formula & symmetry & method & L* value & a* coordinate in CIELAB color space & CIELAB b* & chroma (C*_ab) \\
\hline
Ta2Mn3Co & R-3m & r2SCAN & 81 & 1 & 3 & 3 \\
Pd5Cu2Au4 & C2/m & r2SCAN & 82 & 1 & 6 & 6 \\